First-principles data

| compound | space group | system | theory | remark | hole effective mass (harmonic mean over directions) [m0] |
|---|---|---|---|---|---|
| Mg2CdO3 | Immm | (001)-plane biaxial strain: -1.5% | optB88-vdW | doubtful | 1.311 |
| Si2SSe3 | C2 | - | WC | - | 0.897 |